amorphous Al2O3 with 7.2 OH/nm², reaction Mo(CO)6 → Mo(CO)5* + CO at a full inhibitor layer of benzotriazole (bound by benzotriazole + OH* → C6H4N3* + H2O; 3.6 per nm²), supercell area 1.11 nm², p_gas = 10 Pa by transition-state theory on ωB97M-V//r²SCAN+rVV10 (remark: not checked against measurements; from a constrained structure, not a true saddle; one patch of a glass that a learned potential made; the slab has a lower form; with estimated vibrations) => decadic logarithm of the rate coefficient in s⁻¹ for reaction out of the adsorbed state at 250 °C -43.6
amorphous SiO2 with 4.1 OH/nm², reaction O-[C3H9Si]* + Hf(MeCp)2Me2 → O-Hf(MeCp)2Me* + [C3H9Si]Me (Hf(MeCp)2Me2 = dimethylbis(methylcyclopentadienyl)hafnium) at a full inhibitor layer of (dimethylamino)trimethylsilane (bound by SiMe3(NMe2) + H* → SiC3H9* + C2H7N; 2.8 per nm²), supercell area 1.45 nm², p_gas = 10 Pa by transition-state theory on rev-vdW-DF2//r²SCAN+rVV10 (remark: not checked against measurements; a higher saddle may lie on the way; one patch of a glass that a learned potential made; the slab has a lower form; with estimated vibrations) => decadic logarithm of the rate coefficient in s⁻¹ for reaction out of the adsorbed state at 250 °C -18.2
amorphous Si3N4 with 4.3 NH2 and 4.3 NH per nm², reaction N-[C4H8O]* + Mo(NtBu)2(NMe2)2 → N-Mo(NtBu)2(NMe2)* + [C4H8O]NMe2* (Mo(NtBu)2(NMe2)2 = bis(tert-butylimido)bis(dimethylamido)molybdenum) at a full inhibitor layer of butanal (bound by butanal → C4H8O*; 0.9 per nm²), 1.16 nm² cell, gas at 10 Pa by transition-state theory on ωB97M-V//r²SCAN+rVV10 (remark: not checked against measurements; crowded by its periodic images; from a constrained structure, not a true saddle; its edge-sharing tetrahedra may be unusually reactive; one patch of a glass that a learned potential made; the slab has a lower form; with estimated vibrations) => decadic logarithm of the rate coefficient in s⁻¹ for reaction out of the adsorbed state at 250 °C -41.5
amorphous HfO2 with 6.7 OH/nm², reaction Hf(NMe2)4 → HfC8H24N4(H)* (in which the surface's O-H bond parts, with what it took from the surface in brackets; Hf(NMe2)4 = tetrakis(dimethylamido)hafnium) at a full inhibitor layer of (diethylamino)trimethylsilane (bound by SiMe3(NEt2) + H* → SiC3H9* + C4H11N; 2.5 per nm²), less one molecule per cell,, supercell area 1.19 nm², p_gas = 10 Pa by transition-state theory on ωB97M-V//r²SCAN+rVV10 (remark: not checked against measurements; one patch of a glass that a learned potential made; with estimated vibrations) => decadic logarithm of the rate coefficient in s⁻¹ for reaction out of the adsorbed state at 250 °C 5.8
bare Ru(0001), reaction Ru(tmm)(CO)3 → C7H5O3Ru* + H* (by C-H scission; Ru(tmm)(CO)3 = tricarbonyl(trimethylenemethane)ruthenium) at a full inhibitor layer of butanethiol (bound by BuSH → C4H9S* + ½ H2; 5.7 per nm²), 1.57 nm² cell, gas at 10 Pa by transition-state theory on optB88-vdW//r²SCAN+rVV10 (remark: not checked against measurements; from a constrained structure, not a true saddle; the inhibitors move aside, over an unknown barrier; with estimated vibrations) => decadic logarithm of the rate coefficient in s⁻¹ for reaction out of the adsorbed state at 250 °C -35.0
bare tungsten(110), reaction Mo(NtBu)2(NMe2)2 → Mo(NtBu)(NMe2)2* + NtBu* (Mo(NtBu)2(NMe2)2 = bis(tert-butylimido)bis(dimethylamido)molybdenum) at a full inhibitor layer of butanal (bound by butanal → C4H7O* + ½ H2; 4.0 per nm²), supercell area 1.48 nm², p_gas = 10 Pa by transition-state theory on optB88-vdW//r²SCAN+rVV10 (remark: not checked against measurements; from a constrained structure, not a true saddle; its electronic state is in doubt; with estimated vibrations) => decadic logarithm of the rate coefficient in s⁻¹ for reaction out of the adsorbed state at 250 °C -54.5